crystal & system & method & remark & result \\
\hline
amorphous InGaZnO4 with 6.9 OH per nm² & reaction O-Si(OEt)3* + H2O → O-Si(OH)(OEt)2* + EtOH (co-reactant's ligand exchange; following O-H* + Si(OEt)4 → O-Si(OEt)3* + EtOH; the grafted Si is bonded to one O of the surface), 1.16 nm² cell & rev-vdW-DF2//r²SCAN+rVV10 & r2SCAN+rVV10 missed its lab check on barriers; one patch of a glass that a learned potential made; the barrier may be largely the molecule's release from another site & transition-state energy relative to the adsorbed state 1.28 eV; TS energy vs. separated reactants 0.45 eV; ΔE‡_rev (adsorbed products) 0.95 eV \\
amorphous ternary oxide containing indium and gallium in a mole ratio of 3 to 1 & O atom (bonded to 3 In and 1 Ga; 3.58 Å from the defect) at interstitial H (charge -1; as H on metal; nearest metals In at 1.8 Å, In at 1.9 Å, Ga at 3.1 Å, In at 3.2 Å and In at 3.4 Å) & DFT (r2SCAN) & not checked against measurements; a learned potential made the glass; usually not the lowest form at this charge; includes a lasting rearrangement of the glass; without the cell's charged background, about 0.2 eV higher per unit of positive charge; with the core hole its sign may differ & initial-state O 1s core-level shift (CLS) from the mean O binding energy in the defect-free film 0.18 eV; initial-state O 1s core-level binding energy shift relative to the same atom in the defect-free structure -0.45 eV \\
a-Si$_{3}$N$_{4}$ slab terminated by NH$_{2}$ (4.3 nm⁻²) and NH (4.3 nm⁻²) & reaction N-[C3H7Cl2Si]* + Ru(EtCp)2 → N-Ru(EtCp)* + [C3H7Cl2Si]EtCp (Ru(EtCp)2 = bis(ethylcyclopentadienyl)ruthenium) at a full inhibitor layer of trichloro(propyl)silane (bound by Si(nPr)Cl3 + H* → SiC3H7Cl2* + HCl; 2.6 per nm²), 1.16 nm² supercell & ωB97M-V//r²SCAN+rVV10 & not checked against measurements; from a constrained structure, not a true saddle; its edge-sharing tetrahedra may be unusually reactive; one patch of a glass that a learned potential made; the slab has a lower form & apparent activation energy relative to the separated reactants 5.40 eV; ΔE‡ (from the adsorbed state) 6.42 eV \\
electron-attachment-induced cleavage of vapor-phase GeHFCl$_{2}$ into neutral GeHCl$_{2}$ and the atomic fluorine anion & - & ωB97M-V//ωB97X-D3(BJ) & not checked against measurements & thermodynamic threshold (T = 0 K) 1.91 eV \\
the reaction CH3C(C)CCH2* → CH3CC* + CH2C* on Ru(0001) & - & r²SCAN+rVV10//rev-vdW-DF2 & not checked against measurements & energy of reaction with all species adsorbed separately -0.26 eV \\
monoclinic HfO$_{2}$(-111) ALD starting surface with 2.3 terminal hydroxyls and 2.3 bridging hydroxyls (OH) per nm² & reaction O-H* + SiMe3(NEt2) → O-SiMe3* + HNEt2 (first ligand exchange), 1.31 nm² surface cell & ωB97M-V//r²SCAN+rVV10 & not checked against measurements & adsorption energy before reaction (negative if bound) -1.10 eV; ΔE$_{rxn}$ from the separated reactants to the separated products -0.94 eV; reaction energy ΔE, separated reactants → separated products, at the most favorable site found -1.21 eV; reaction energy from separated reactants to adsorbed products, before desorption -1.44 eV; ΔE$_{des}$ of the gaseous product 0.49 eV \\
O vacancy decorated with 2 Cl near the interface of amorphous SiO$_{2}$ on amorphous InGaZnO$_{4}$ (model no. 2) & z = 1.2 Å into amorphous InGaZnO$_{4}$, with z = 0 at interface 1 & TASK & one site in one model; includes a wider rearrangement of the stack; the same calculation in HSE06 missed its lab check & trap energy E$_{T}$ − E$_{V}$ for the +2/0 transition, with respect to the a-InGaZnO$_{4}$ valence band 0.26 eV \\
ZnO (zinc monoxide) & defect pair of a sulfur-for-oxygen substitution and a sulfur-for-oxygen substitution (SO–SO), charge +2, atom: O with 4 Zn at 1.86 to 2.03 Å, 3.3 Å from the defect & r²SCAN ΔSCF & such values missed their lab check & O 1s binding energy shift with respect to the pristine bulk 0.93 eV; initial-state contribution to the O 1s core-level shift relative to the perfect crystal 0.96 eV; final-state relaxation contribution to the O 1s BE shift from the perfect-lattice value -0.03 eV \\
model of the native oxide film on cobalt, wurtzite CoO(0001) with bridging OH at a surface density of 5.7 nm⁻² & reaction HfCl4 → HfCl4* (between the inhibitors) at a full inhibitor layer of aniline (bound by aniline + OH* → C6H6N* + H2O; 3.6 per nm²), 1.40 nm² supercell, gas pressure 10 Pa & transition-state theory on optB88-vdW//r²SCAN+rVV10 & not checked against measurements; a lower path may exist; from a constrained structure, not a true saddle; the top may be a constrained point on the way into the layer; this method nearly closes the oxide's gap; with estimated vibrations & log10 of the rate constant from the adsorbed state in s⁻¹ at 250 °C -4.5 \\
pristine TiN(100) & (2,4-dimethylpentadienyl)(ethylcyclopentadienyl)ruthenium adsorbed on a full inhibitor layer of butanethiol (bound by BuSH → C4H9S* + ½ H2; 5.6 per nm²), 1.78 nm² supercell & optB88-vdW//r²SCAN+rVV10 & not checked against measurements; the reference layer relaxed to a lower form & adsorption energy of the intact molecule, negative when bound -0.62 eV \\
elementary step SiI$_{3}$CH$_{3}$* + * → CH$_{3}$* + SiI$_{3}$* on Cu(111) & - & harmonic transition-state theory on RPBE//rev-vdW-DF2 & the path may rise further; only an estimate, as no saddle converged; further bonds break past the saddle & common logarithm of the rate constant of the back reaction in s⁻¹ per site, at 300 °C and unit coverages 13.1; log10 of the reactive sticking coefficient at 300 °C -10.8 \\
amorphous SiO$_{2}$ surface at a coverage of 4.1 Si-CH$_{3}$ groups per nm² & surface O atom (bonded to Si, and to Al of the adsorbate; 0.5 Å below the adsorbate-free surface's top heavy atom) beside reacted AlEt3 (split into C4H10Al (on O) and C2H5 (on Si)), at a coverage of 0.69/nm² & r²SCAN ΔSCF on r²SCAN+rVV10 geometries & its lab check passed, but had no case like this; one small patch, and a learned potential made the glass; other products may be lower & O 1s core-electron binding energy (CEBE) from the adsorbate-free substrate's vacuum level on a scale anchored to one measured line 536.33 eV; O 1s binding energy shift relative to the substrate peak -1.00 eV; ΔBE_initial(O 1s) vs. substrate peak -0.82 eV; O 1s final-state shift vs. the substrate line -0.18 eV \\
phosphorus at the coincidence-lattice interface of molybdenum (110) with the tantalum-terminated (0001) face of WC-type TaN & solute coverage 1 atom per 1.05 nm², 15:14 coincidence cell, 0.4° rotation, TaN strained 1.4% and -0.7% & DFT (r2SCAN) & this method missed its lab check; an idealized interface, with no sites tried inside the TaN; the host has moments that may be an artifact & Rice-Wang change in work of separation per solute atom, solute on the Mo fracture surface (negative if embrittling) -1.85 eV; change in work of separation per unit area (solute on the Mo fracture surface) -0.28 J/m^2 \\
a-Ta$_{2}$O$_{5}$ with an OH site density of 4.7 sites/nm² & reaction O-[C3H9Si]* + HfCl4 → O-HfCl3* + [C3H9Si]Cl at a full inhibitor layer of (dimethylamino)trimethylsilane (bound by SiMe3(NMe2) + H* → SiC3H9* + C2H7N; 3.9 per nm²), 1.27 nm² supercell & rev-vdW-DF2//r²SCAN+rVV10 & not checked against measurements; a higher saddle may lie on the way; one patch of a glass that a learned potential made; the slab has a lower form & apparent activation energy relative to the separated reactants 2.08 eV; ΔE‡ (from the adsorbed state) 2.48 eV \\
the reactant complex of the gas-phase abstraction Ni(EtCp)2 + H → Ni(cyclo[C(CHCH3)CHCHCHCH])(EtCp) + H2 & doublet & ωB97M-V//ωB97X-D3(BJ) & not checked against measurements & enthalpy minus the summed enthalpies of the isolated reactants, all at 298 K -68.7 kJ mol⁻¹ \\
amorphous multicomponent oxide with In, Ga and Zn cations in a mole ratio of 1:3:6 & O atom (neighbours Ga at 1.86 Å (which has 3 O), Zn at 2.01 Å (5 O), Zn at 2.05 Å (4 O), Zn at 2.20 Å (4 O); 1.71 Å from the defect) at an O vacancy holding one H (charge 0; as H on metal; the missing O was bonded to 1 Ga and 3 Zn; nearest metals Zn at 1.5 Å, Ga at 2.1 Å, Zn at 2.6 Å, Zn at 3.1 Å and Ga at 3.2 Å) & HSE06 on r²SCAN geometries & not checked against measurements; a learned potential made the glass; this form is never the stable one in HSE06 & ¹⁷O a$_{iso}$ -31.2 MHz; ¹⁷O HFC tensor principal value of least magnitude -14.6 MHz; principal ¹⁷O hyperfine coupling constant of intermediate magnitude -14.9 MHz; principal ¹⁷O hyperfine coupling constant of largest magnitude -64.3 MHz \\
one Sb atom in Al(111) (substitutional site, top surface layer) & - & RPBE on rescaled rev-vdW-DF2 geometries & the same calculation in rev-vdW-DF2 missed its lab check on pure metals & E$_{subst}$ for Sb replacing Al, with μ(Sb) = E(SbH$_{3}$, gas) − (3/2)E(H$_{2}$, gas) and μ(Al) = E(solid Al) per atom -0.98 eV; segregation energy relative to the equivalent site 4.7 Å below the surface (negative if this site is favored) -1.06 eV \\
gaseous TeEtCl⁻ & doublet, anion of: chloro(ethyl)tellurium & ωB97X-D3(BJ) & - & E$_{ZPE}$ 1.800 eV \\
bare W(110) & (cyclopentadienyl)tris(dimethylamido)hafnium adsorbed on a full inhibitor layer of iodoethane (bound by EtI → C2H4* + I* + ½ H2; 2.7 per nm²), less one molecule per cell,, 1.48 nm² cell & r²SCAN+rVV10 & not checked against measurements; the inhibitors move aside, over an unknown barrier; the reference layer relaxed to a lower form & adsorption energy of the intact molecule, negative when bound -1.33 eV \\
reaction Ti(CH3)2Cp2* → Ti(CH3)Cp2* + CH3* on Al-terminated Al3Ti(110) & - & RPBE//rev-vdW-DF2 & it probably has a faster way to split; an earlier saddle may be higher & E$_{TS}$ relative to the gas-phase reactant 0.40 eV \\
gaseous AlCl(OSiH3) & name: chloro(siloxo)aluminium & CCSD(T)//ωB97X-D3(BJ) & not checked against measurements & vertical ionization potential 8.54 eV; AIE 7.44 eV; VEA 1.65 eV; adiabatic electron affinity E$_{ea}$ 2.17 eV; anion vertical detachment energy 2.79 eV \\
GaAs (gallium monoarsenide) & tin-for-gallium substitution (SnGa), q = +1, defect density 1×10²⁰ cm⁻³, RTA at 300 K, without phonon-carrier scattering & r²SCAN + T-matrix and Boltzmann transport & this method missed its lab check on dopants that give free carriers; the defect's scattering is probably a little low & cut-off frequency below which phonon modes account for 50% of the lattice heat conduction 1.7 THz; phonon mean free path at 50% cumulative thermal conductivity 180 nm \\
bixbyite indium sesquioxide & defect pair of a missing indium atom and interstitial hydrogen ($\mathrm{v_{In}}$–$\mathrm{H_{i}}$), charge -1, spin 1/2, on the In site with 6 O at a mean 2.19 Å, about C1 symmetry, nucleus: In with 6 O at 2.06 to 2.29 Å, 2.29 Å from the atom with the most spin & hybrid DFT (HSE06) & this charge is never the stable one; the sign means little, as η is near 1 & C$_{Q}$(¹¹⁵In) 199 MHz; EFG asymmetry (V$_{xx}$ − V$_{yy}$)/V$_{zz}$ 0.96 \\
rutile TiO2 with 2 Al for Ti and 1 O vacancy in 16 formula units & lowest arrangement found, (110) film at -2% biaxial strain, space group Fmm2, the ideal rutile cell's axes a ≤ b & DFT (LDA) & not checked against measurements; the rutile cell can't hold a distortion that may lower it; for one orientation of the dopants; undoped rutile TiO2 comes out much too soft; includes local shifts around the defects & site-averaged Ti polar displacement δ$_{a}$ 0.011 Å; average Ti polar off-centering along b 0.011 Å; mean polar off-centring of titanium along the c axis 0.000 Å \\